Simulation summary

r2SCAN meta-GGA run on NiCuBe2 (Fm-3m) finished: ρ(300 K) for 8 nm × 8 nm wire from r2SCAN = 12.2 micro-ohm cm
r2SCAN meta-GGA run on La2CCl (P63/mmc) finished: transport spin polarization (negative if minority spins dominate) = 0.0 %, lowest intraband plasma frequency over all polarization directions = 0.90 eV, maximum plasma frequency over all directions = 4.01 eV, ρλ = 22.4 10⁻¹⁶ Ω m², resistivity × electron MFP, best axis = 15.4 10⁻¹⁶ Ω m², resistivity × electron MFP, worst axis = 255.6 10⁻¹⁶ Ω m²
r2SCAN meta-GGA run on CaMgGe₂O₆ (R3) finished: highest hole effective mass in any crystal direction = 9.23 m_0, splitting between the top two valence bands at the VBM = 0.31 eV, smallest splitting between the lowest and next conduction bands near the conduction band minimum = 2.90 eV, smallest energy separation to the next band among states near the valence band maximum = 0.07 eV, abs(Ec↑ − Ec↓) = 0.00 eV, abs(Ev↑ − Ev↓) = 0.00 eV
a fit to the RPA's screening (on r2SCAN's bands) run on Pb2IBr2Cl (Pmc21) finished: inverse screening radius = 1.19 Å⁻¹
HSE06 hybrid DFT run on AgScS2 (Fd-3m) finished: electronic dielectric constant = 7.14, lowest zone-center optical phonon frequency = 27 cm^-1, ω_max(Γ) with LO–TO splitting = 360 cm^-1, frequency ω for in-phase motion of silver and its periodic copies = 54 cm^-1
an optimally tuned hybrid (PBE-based) run on NaBi₂O₂Cl₃ (I4/mmm) finished: optimally tuned short-range exact-exchange fraction = 51.9 %, spatial spread of the Wannier orbital on which the hybrid functional is tuned = 1.50 Å²
the Bethe-Salpeter equation (on r2SCAN's bands) run on Li4TiCuP3 (Imm2), gap: HSE06 finished: lowest singlet exciton binding energy from the Bethe–Salpeter equation = 0.169 eV, splitting between the lowest singlet and the lowest bright exciton = 0.000 meV, offset above S1 of the lowest singlet exciton that is not optically dark = 0.000 meV, total oscillator strength density of the lowest-lying bright exciton = 0.20 per nm³, polarization-maximized oscillator strength of the lowest bright excitonic transition = 0.6 per nm³
spin-polarised G0W0@r2SCAN run on CrSBr (Pmmn), start: r²SCAN finished: G0W0 quasiparticle energy of the lowest unoccupied d level measured from EC (r2SCAN start) = 0.00 eV
r2SCAN meta-GGA run on NaHgZn4 (P-6m2) finished: heat of formation = 0.0 eV atom⁻¹
PET-MAD run on Cu₂Al₂Si₃P₇ (C2), temperature: 1200 finished: CTE anisotropy Δα (max − min over a, b and c) between 300 K and 1200 K, from MD using a universal MLIP = 2.3 ppm/K
r2SCAN meta-GGA run on Os4GeSi3 (R3) finished: density = 13.81 g/cm^3, energy relative to competing phases = 53 meV per atom, atomisation energy per atom = 6.54 eV atom⁻¹
HSE06 hybrid DFT run on Cs₂KSc₃Zr₂S₁₀ (Cm) finished: calculated bandgap energy = 2.4 eV
r2SCAN+rVV10 run on copper magnesium iodide CuMg₂I₅ (Cmcm) finished: splitting between the top two valence bands at the VBM = 0.02 eV, smallest splitting between the lowest and next conduction bands near the conduction band minimum = 0.15 eV, smallest energy separation to the next band among states near the valence band maximum = 0.00 eV, lightest in-plane hole effective mass = 0.55 m_0, valence-band effective mass ratio of the heaviest to the lightest in-plane direction = 52.8
r2SCAN meta-GGA run on intermetallic Ti₃Pt₅ (Ibam) finished: density = 15.10 g/cm^3, energy relative to competing phases = -32 meV per atom, atomisation energy per atom = 6.31 eV atom⁻¹, D(EF) = 0.57 per eV per atom
DFT (PBEsol) run on intermetallic Sc₃Zr (P6₃/mmc) finished: calculated bandgap energy = 0.0 eV
HSE06 hybrid DFT run on tetragonal BaO₂ finished: calculated minimum direct band gap = 3.82 eV